Computed values

Within r2SCAN+SOC, InV5 (Cmmm) is found to have a density of states within about 0.2 eV of the Fermi level of 0.749 states/eV per atom.

Pt2AgCu4 (R3m) was studied in PBEsol, where its density of states within about 0.2 eV of the Fermi level equals 0.339 states/eV per atom.

Co6PtNi (C2/m) (-1.2% uniaxial strain along [100]) was studied in r²SCAN, where its density of states within about 0.2 eV of the Fermi level equals 0.790 states/eV per atom, its spin polarisation near the Fermi level equals -68.00 % and its largest spin moment on one atom equals 2.000 μB.

Ta2WS4Se2 (P-6m2) ((0001)-plane biaxial strain: -1.5%) was studied in rev-vdW-DF2, where its density of states within about 0.2 eV of the Fermi level equals 0.572 states/eV per atom, its energy relative to the unstrained cell equals 7.253 meV/atom and its mean in-plane stress, positive in tension equals -3.770 GPa.

Within r2SCAN+rVV10, InGaAsSb (P4/mmm) (at 1 GPa) is found to have a density of states within about 0.2 eV of the Fermi level of 0.525 states/eV per atom and a mean Fermi velocity of 8.393 10⁵ m/s.

Within PBEsol, AlSc2Sb (Cmcm) is found to have a density of states within about 0.2 eV of the Fermi level of 0.603 states/eV per atom, a shear modulus (Hill average) of 30.88 GPa, a Young's modulus (Hill average) of 80.55 GPa, a Poisson's ratio (Hill average) of 0.304, a longitudinal speed of sound in a polycrystal of 5.021 km/s and a transverse speed of sound in a polycrystal of 2.663 km/s.

Mg2Ni2Ga3 (C2/m) was studied in r²SCAN, where its density of states within about 0.2 eV of the Fermi level equals 0.285 states/eV per atom.

Within LDA, NiCo5 (Cmmm) (uniaxially strained by +1.6% along [100], zero transverse strain) is found to have a density of states within about 0.2 eV of the Fermi level of 1.198 states/eV per atom, a spin polarisation near the Fermi level of -72.81 % and a largest spin moment on one atom of 1.624 μB.

Within HISS, gamma-molybdenum monocarbide ((0001)-plane biaxial strain: +1.5%) is found to have a density of states within about 0.2 eV of the Fermi level of 0.151 states/eV per atom and a mean Fermi velocity of 5.989 10⁵ m/s.

Within HSE06, TaSbRh6 (P4/mmm) is found to have a density of states within about 0.2 eV of the Fermi level of 0.395 states/eV per atom.

Au4CaAs2 (R-3m) (in the CaAu4Sb2 lattice) was studied in PBEsol, where its density of states within about 0.2 eV of the Fermi level equals 0.243 states/eV per atom.

Within PBEsol, ScIrSi3 (I4mm) (on the lattice of YIrSi3) is found to have a density of states within about 0.2 eV of the Fermi level of 0.327 states/eV per atom.

Within TPSS, Co3Ru3MoTa (P-4m2) (shear strain of +0.75% between the [100] and [001] directions) is found to have a density of states within about 0.2 eV of the Fermi level of 0.903 states/eV per atom.

Co4Au5In (P4/mmm) was studied in LDA (VWN), where its density of states within about 0.2 eV of the Fermi level equals 1.221 states/eV per atom, its spin polarisation near the Fermi level equals -71.55 % and its largest spin moment on one atom equals 1.643 μB.

Within PBEsol, Al3Ga2PdHg3 (P-62m) (in the Mg3PdGa2Al3 lattice) is found to have a density of states within about 0.2 eV of the Fermi level of 0.361 states/eV per atom, an elastic constant C11 of 111.1 GPa, an elastic constant C12 of 113.1 GPa, an elastic constant C13 of 91.56 GPa, an elastic constant C33 of 109.0 GPa and an elastic constant C44 of -5.00 GPa.

NbNi7 (Fm-3m) was studied in r²SCAN, where its density of states within about 0.2 eV of the Fermi level equals 0.883 states/eV per atom, its spin polarisation near the Fermi level equals -74.60 % and its largest spin moment on one atom equals 0.974 μB.

Ga2In (I4/mmm) was studied in LDA, where its density of states within about 0.2 eV of the Fermi level equals 0.402 states/eV per atom and its mean Fermi velocity equals 13.59 10⁵ m/s.

IrRu5W2 (Amm2) was studied in vdW-DF3-opt2, where its density of states within about 0.2 eV of the Fermi level equals 0.872 states/eV per atom.

PtHf2Ge (P21/m) (in the Hf2CoGe lattice) was studied in HSE06, where its density of states within about 0.2 eV of the Fermi level equals 0.445 states/eV per atom.

niobium subnitride (P42/mnm) was studied in PBEsol, where its density of states within about 0.2 eV of the Fermi level equals 0.711 states/eV per atom.

Within r2SCAN+SOC, Fe3CuN (Pm-3m) is found to have a density of states within about 0.2 eV of the Fermi level of 0.651 states/eV per atom, a largest spin moment on one atom of 2.702 μB and a largest orbital moment on one atom, in size of 0.059 μB.

Zr3Hf2N4 (P-3m1) (at a pressure of 12 GPa) was studied in rSCAN (remark: doubtful), where its density of states within about 0.2 eV of the Fermi level equals 0.374 states/eV per atom.

Within vdW-DF2, BaSrIrMg (R3m) (-1.2% biaxial strain in the (0001) plane) is found to have a density of states within about 0.2 eV of the Fermi level of 0.722 states/eV per atom.

Within BEEF-vdW, BaCuAg2In (I4mm) (-3% uniaxial strain along [001]) is found to have a density of states within about 0.2 eV of the Fermi level of 0.424 states/eV per atom.